SevenNet-l3i5 (machine-learned potential) gives the (111) surface of vacancy-ordered double perovskite Rb2TeCl6 [Fm-3m] (12.2 Å film) a surface formation energy of 0.03 J m⁻².

LDA gives the (110) face of AuInSn [No. 12] (10.7 Å film) a computed band gap of 0.00 eV.

MEAM (force field) predicts that the (001) face of PtNi$_2$ [No. 10] (18.8 Å film) has a surface formation energy of 1.59 J m⁻².

PBE gives the (11-20) face of In$_3$P$_2$As [No. 156] (4.2 Å film) (remark: doubtful: it includes the strain energy of another functional's geometry) a surface formation energy of 0.42 J m⁻².